First-principles data

- amorphous HfO2 with 6.7 OH groups/nm², surface O atom (bonded to Hf, and to Hf of the adsorbate; 0.1 Å below the adsorbate-free surface's top heavy atom) beside the adsorbed product of the step O-H* + O-Hf(C5H5)(NMe2)2* → (O)2Hf(C5H5)(NMe2)* + HNMe2 (earlier: HfCp(NMe2)3 binds at O-H and loses NMe2 as HNMe2), adsorbed at an areal density of 0.84/nm²: r2SCAN+rVV10 (remark: one small patch, and a learned potential made the glass; the product may have lower forms) O-Hf bond distance 2.01 Å, oxygen–hafnium bond distance to the adsorbate 1.92 Å